DFT results

Compound  Case  Functional  Remark  E_vac − E_CBM [eV]
gallium(II) sulfide  freestanding sheet, in-plane ε_xx = ε_yy = +4.8%  PBEsol+D3(BJ)  -  4.27
SnPtS2Te2  freestanding sheet  DFT-r2SCAN  doubtful  4.29
B2PN  freestanding sheet  DFT-PBEsol  -  3.24
ordered GeS0.5Se0.5  freestanding sheet  WC  -  3.40
SnSSe  freestanding sheet, in-plane uniaxial ε = +1.5%, ⊥ shortest lattice translation, other dimensions kept constant  HSE06@PBE  doubtful  5.31
germanium monosulfide  freestanding sheet, at the lattice parameters of SnS  revPBE  -  3.47
Bi3SbTe6  freestanding sheet, in-plane ε_xx = ε_yy = +1.5%  DFT-r2SCAN  -  4.45
bismuth tellurochloride  freestanding sheet  DFT-PBE  -  4.37
tungsten diselenide  freestanding sheet  DFT-PBE  -  3.55
In5SbSe9  freestanding sheet  DFT-PBEsol  doubtful  5.13
Bi2S3  sheet  TPSS  -  4.27
As4P3I3  freestanding sheet  DFT-r2SCAN  doubtful  5.20
In3Al2GaSe6  freestanding sheet, uniaxial Δa/a_0 = +0.75%, with a the shortest lattice vector  HSE06@PBE  doubtful  4.27
Ge2NCl  sheet  DFT (LDA)  -  4.33
ordered PbS0.5Se0.5  freestanding sheet  HSE06@PBE  doubtful  2.86
ordered W0.5Mo0.5S2  freestanding sheet, in-plane ε_xx = ε_yy = +1%  DFT-PBE  -  4.26
WMoSe4  sheet, +0.75% uniaxial strain in its plane, at right angles to a shortest lattice vector  DFT-PBE  -  3.68
GST124  freestanding sheet  rev-vdW-DF2  doubtful  4.93
SnGeBi4Te8  sheet, +2% uniaxial strain along a shortest lattice vector  WC  -  4.47
ScSbTe3  sheet  DFT-PBEsol  doubtful  3.48
HfSn2SSe5  freestanding sheet, in-plane ε_xx = ε_yy = +1.5%  DFT-r2SCAN  -  5.64
GeSSe  freestanding sheet, in-plane ε_xx = ε_yy = +0.8%  DFT-PBEsol  doubtful  5.58
SnPbBi4Te8  sheet  DFT-PBEsol  doubtful  5.09
germanium selenide  freestanding sheet, uniaxial Δa/a_0 = +4.8%, with a the shortest lattice vector  DFT-PBEsol  doubtful: the k-points may have missed a band edge, or a crossing of bands  3.75
SrBiS2F  freestanding sheet  LAK  -  4.03
MoTe4Br  freestanding sheet, in-plane uniaxial ε = +2%, ⊥ shortest lattice translation, other dimensions kept constant  HSE06@PBE  -  3.75
PtPdSe2S2  sheet, +1% uniaxial strain along a shortest lattice vector  PW91  doubtful  4.56
CrPS4  sheet  rSCAN  -  4.89
hafnium oxide  freestanding sheet  DFT-PBEsol  -  3.14
Sb2SeTe2  freestanding sheet  DFT-PBE  -  4.40
Al2TeSe  sheet  HSE06@PBE  doubtful  3.38
CdInAlSe4  freestanding sheet, at the lattice parameters of CdInAlS4  DFT-PBE  doubtful  4.02